Simulation summary

- RuNbB in P-62m, -1.5% uniaxial strain along [11-20]: DFT-PBE average transverse strain 0.511 %
- MoWSTe3 in P3m1, -1.2% uniaxial strain along [1-100]: rVV10 average transverse strain 0.198 %
- δ-MoN in P63mc, -3% uniaxial strain along [0001]: DFT-PBEsol average transverse strain 1.045 %
- Ag2AuIrLu4 in R-3m, -1.2% uniaxial strain along [0001]: DFT-PBEsol average transverse strain 0.362 %
- MoW2S4Se2 in P3m1, +1% uniaxial strain along [0001]: PBE+D3(BJ) average transverse strain -0.052 %
- SnGe5N8 in R-3m, +2% uniaxial strain along [1-100]: DFT-PBE average transverse strain -0.390 %
- WTaC2 in R-3m, -0.8% uniaxial strain along [1-100]: DFT-PBEsol average transverse strain 0.227 %
- SiO2 in P6522, -0.75% uniaxial strain along [0001]: DFT-PBEsol average transverse strain 0.256 %
- GaAgCs2Cl6 in P-3m1, +0.8% uniaxial strain along [0001]: DFT-PBE average transverse strain -0.027 %
- Mo2As2O in R-3m, +1.5% uniaxial strain along [0001]: DFT-r2SCAN average transverse strain -0.084 %
- MoTaSTe3 in P3m1, -3.6% uniaxial strain along [1-100]: rev-vdW-DF2 average transverse strain 0.702 %
- YGe2SbTe5 in P3m1, +2.4% uniaxial strain along [0001]: rev-vdW-DF2 average transverse strain -0.565 %
- TaWSe2Te2 in P-6m2, -3% uniaxial strain along [1-100]: rev-vdW-DF2 average transverse strain 0.662 %
- ZnCd2N2 in I4/mmm, +1.5% uniaxial strain along [110]: DFT-PBEsol average transverse strain -0.548 %
- Zn2CdMgO4 in P3m1, -2% uniaxial strain along [11-20]: DFT-PBE average transverse strain 0.663 %
- TaHfSi2 in R-3m, -1% uniaxial strain along [11-20]: DFT-PBEsol average transverse strain 0.398 %
- MgScAlO4 in R3m, +1.6% uniaxial strain along [11-20]: DFT-PBEsol average transverse strain -0.519 %
- WVCN in R3m, +1% uniaxial strain along [0001]: DFT-r2SCAN average transverse strain -0.228 %
- TiHfN2 in P3m1, -1% uniaxial strain along [1-100]: DFT-PBEsol average transverse strain 0.253 %
- Sr2N in R-3m, +2.4% uniaxial strain along [0001]: DFT-PBEsol average transverse strain -0.086 %
- wurtzite GaAs in P63mc, -1.5% uniaxial strain along [11-20]: DFT (LDA) average transverse strain 0.349 %
- CdSnSe2 in P4/mmm, -1.2% uniaxial strain along [001]: DFT-r2SCAN average transverse strain 0.215 %
- Zn3MgO4 in P3m1, +1% uniaxial strain along [0001]: DFT-PBEsol average transverse strain -0.322 %
- Mo2S3Se in P3m1, +1.2% uniaxial strain along [1-100]: PBE+D3(BJ) average transverse strain -0.214 %